LiBeSb (P63mc) by PBEsol -> formation energy -0.3 eV per atom